Computed values

r²SCAN+rVV10 gives RbUOCl4 (C2/m) an electron density-of-states effective mass of 13 m0, an effective density of states in the conduction band at 300 K of 1.2e+21 cm⁻³, a gap to the next-higher conduction band in the same spin channel of 0.07 eV, a valence band DOS mass of 32 m0, an effective density of states for holes at T = 300 K of 4.6e+21 cm⁻³ and a valence-band separation E_v1 − E_v2 within the VBM spin channel of 1.24 eV.